Calculated properties

We ran r²SCAN+SOC on monoclinic Ti₈AuSn₂ [C2/m] and found that its magnetic anisotropy energy density is 0.57 MJ/m³ and its E_MAE is 0.087 meV per magnetic atom.
In the lab, FeAlO3 (orthorhombic, Pna21) shows a saturation moment per atom of 0.08 μB (powder, approximate, spontaneous magnetization per Fe). We ran r²SCAN+U on orthorhombic FeAlO₃ [Pnma] and found that its magnetic moment per atom is 0.00 Bohr magnetons per atom.
We ran r²SCAN+U on triclinic KNp₆O₁₈ [P1] and found that its per-atom electron population of the occupied O(2p) states is 4.4 and its normalized first moment of the occupied O 2p projected density of states about the VBM is -2.82 eV.
When the 121Sb Mössbauer effect in tetragonal Ti₄SnSb [I4mm] is calculated with r²SCAN, the antimony isomer shift referenced to InSb is 2.28 mm/s.
We ran r²SCAN on hexagonal Ca₂Ag₆Ga₃ [P6̄2m] and found that its average volume of calcium atoms by Bader partitioning is 14.8 Å^3, its average volume of silver atoms by Bader partitioning is 22.3 Å^3 and its average volume of gallium atoms by Bader partitioning is 21.2 Å^3.
When orthorhombic Ag₂GeBr₄ [Fdd2] is calculated with r²SCAN+rVV10, the m_e* (DOS) is 0.66 mₑ, the conduction band effective density of states N_c at room temperature is 1.3e+19 per cm³, the energy offset of the second conduction band from the first is 0.26 eV, the hole effective mass is 1.9 mₑ, the hole density-of-states effective mass is 2.8 mₑ and the effective density of states in the valence band at room temperature is 1.2e+20 per cm³.
When AlVSbO6 [P42nm] is calculated with r²SCAN+U, the B_0 is 237 GPa.
When tetragonal Ta₄Nb₃Fe [P4/mmm] is calculated with r²SCAN, the bare plasma frequency ω_pl is 6.27 eV, the RMS Fermi velocity is 4.98 ×10⁵ m/s, the ρ·λ is 6.64 ×10⁻¹⁶ Ω m², the minimum plasma energy ħω_p is 4.40 eV, the ω_p,max is 7.02 eV and the ρ_0λ along the best axis is 5.30 ×10⁻¹⁶ Ω m².
When orthorhombic SrZnOTe [Cmc2₁] is calculated with r²SCAN, the Zn NQCC (absolute value) is 23.7 MHz, the maximum zinc nuclear quadrupole resonance (NQR) frequency is 7.08 MHz, the EFG tensor eigenvalue V_zz for O is 8.12 ×10²¹ V/m², the electric field gradient asymmetry η at the oxygen nucleus is 0.40, the O NQCC (absolute value) is 5.03 MHz and the maximum oxygen nuclear quadrupole resonance (NQR) frequency is 1.46 MHz.
When monoclinic Rb₂Sc₂USe₆ [C2/m] is calculated with r²SCAN+rVV10, the average volume of rubidium atoms by Bader partitioning is 28.9 Å^3, the average volume of scandium atoms by Bader partitioning is 10.9 Å^3, the average volume of uranium atoms by Bader partitioning is 20.6 Å^3 and the average volume of selenium atoms by Bader partitioning is 37.0 Å^3.
We ran r²SCAN+U on VB2O4 [C2/c] and found that its T_N is 157 K, its mean-field ordering temperature is 1180 K, its paramagnetic Curie temperature θ_p is -1200 K, its spin wave (SW) bandwidth W_SW is 202 meV, its max. magnon speed is 68 km s⁻¹ and its magnon velocity (minimum) is 10 km s⁻¹.
We ran r²SCAN on rhombohedral Gd₂O₃ [R3̄c] and found that its O NQCC (absolute value) is 0.519 MHz and its maximum oxygen nuclear quadrupole resonance (NQR) frequency is 0.151 MHz.
When monoclinic HfP₂O₇ [P2₁/c] is calculated with HSE, the calculated min. direct gap is 7.12 eV, the calculated electronic band gap E_g with SOC included is 7.07 eV and the calculated min. direct gap (incl. SOC) is 7.07 eV.
When monoclinic ordered Rb₁.₅Na₀.₅CeTe₃ [C2/m] is calculated with r²SCAN+rVV10, the EFG tensor eigenvalue V_zz for Na is 0.188 ×10²¹ V/m², the electric field gradient asymmetry η at the sodium nucleus is 0.41, the Na NQCC (absolute value) is 0.472 MHz, the maximum sodium nuclear quadrupole resonance (NQR) frequency is 0.242 MHz, the EFG tensor eigenvalue V_zz for Ce is 2.06 ×10²¹ V/m² and the electric field gradient asymmetry η at the cerium nucleus is 0.13.
When RbAcSnS3 [P21/m] is calculated with r²SCAN+rVV10, the m_e* (DOS) is 1.3 mₑ, the conduction band effective density of states N_c at room temperature is 3.9e+19 per cm³, the energy offset of the second conduction band from the first is 0.92 eV, the hole effective mass is 1.3 mₑ, the hole density-of-states effective mass is 6.9 mₑ and the effective density of states in the valence band at room temperature is 4.6e+20 per cm³.
When triclinic YbMoO₄Cl [P1̄] is calculated with r²SCAN, the per-atom electron population of the occupied O(2p) states is 4.7, the normalized first moment of the occupied O 2p projected density of states about the VBM is -2.70 eV, the per-atom electron population of the occupied Cl(3p) states is 5.4 and the normalized first moment of the occupied Cl 3p projected density of states about the VBM is -1.03 eV.
When orthorhombic Ag₂CuF₅ [Pbam] is calculated with HSE, the calculated E_g (one spin channel) is 4.22 eV.
We ran r²SCAN+rVV10 on trigonal ordered Cs₀.₅K₀.₅Se₀.₅S₀.₅ [P3m1] and found that its energy separation between the two highest valence bands is 0.00 eV.
We ran r²SCAN on tetragonal BaPt₂Cd₄ [P4₂/mnm] and found that its worst-axis ρ_0λ is 21.8 ×10⁻¹⁶ Ω m².
When monoclinic KCaGeCl₅ [C2/c] is calculated with r²SCAN+rVV10, the atomic volume is 29.3 Å^3/atom.
When tetragonal KCuC₂ [P4₂/mmc] is calculated with r²SCAN, the stiffness matrix element C11 is 196 GPa, the stiffness matrix element C12 is 4.2 GPa, the stiffness matrix element C13 is 8.0 GPa, the stiffness matrix element C33 is 16.6 GPa, the stiffness matrix element C44 is 3.5 GPa and the stiffness matrix element C66 is 1.8 GPa.
When hexagonal La₃RhPt₂In₃ [P6̄2m] is calculated with r²SCAN, the real part ε_1 of the complex permittivity for 633 nm light is -1.2 and the dielectric loss factor ε″ at 633 nm wavelength is 18.
We ran r²SCAN on monoclinic Cr₂OSe [P2₁/m] and found that its largest sphere-integrated spin magnetic moment is 3.06 Bohr magnetons and its energy of the lowest competing magnetic order relative to the lowest altermagnetic order is -27 meV per magnetic atom.
When orthorhombic TlPb₂NpO₈ [Cmmm] is calculated with r²SCAN, the N_6s(E_F) of Tl in states/(eV·Tl atom) is 0.11, the N_6p(E_F) of Tl in states/(eV·Tl atom) is 0.045, the N_6s(E_F) of Pb in states/(eV·Pb atom) is 0.25, the N_6p(E_F) of Pb in states/(eV·Pb atom) is 0.011, the N_6d(E_F) of Np in states/(eV·Np atom) is 0.039 and the N_5f(E_F) of Np in states/(eV·Np atom) is 0.43.
We ran r²SCAN on Tl3(CO3)F [P63/m] and found that its O NQCC (absolute value) is 6.82 MHz, its maximum oxygen nuclear quadrupole resonance (NQR) frequency is 1.85 MHz, its EFG tensor eigenvalue V_zz for F is -1.75 ×10²¹ V/m² and its electric field gradient asymmetry η at the fluorine nucleus is 0.00.
When hexagonal MgTa₃S₆ [P6₃22] is calculated with r²SCAN, the per-atom electron population of the occupied Ta(5d) states is 4.0, the per-atom electron population of the occupied S(3p) states is 4.6 and the normalized first moment of the occupied S 3p projected density of states about E_F is -3.95 eV.
When orthorhombic Ag₂SnSe₂S [Cmc2₁] is calculated with r²SCAN+rVV10, the rate of change of the band gap with pressure is 7.9 meV/GPa, the calculated volumetric deformation potential of the energy gap is -0.37 eV, the calculated derivative of the smallest direct gap with respect to ln V is -1.82 eV and the B is 46.1 GPa.
We ran r²SCAN on tetragonal La₂YGe₂ [P4/mbm] and found that its average Bader charge of La is 1.29 e, its average Bader charge of Y is 1.19 e and its average Bader charge of Ge is -1.88 e.
When tetragonal Ba₅Zn₄In [P4/mmm] is calculated with r²SCAN, the d_NN(Ba–Zn) is 3.53 angstrom and the d_NN(Ba–In) is 3.65 angstrom.
When orthorhombic Y₂AgAl₃ [Fmmm] is calculated with r²SCAN, the ΔE_f is -0.49 eV atom⁻¹.
We ran r²SCAN on orthorhombic Ti₆Co₂Ni [Fmmm] and found that its fractional change in magnetic moment per fractional change in volume is 2.26 and its B is 142 GPa.
We ran r²SCAN+rVV10 on triclinic TcHBrCl₆ [P1] and found that its separation of the two highest valence bands in the VBM spin channel is 0.22 eV.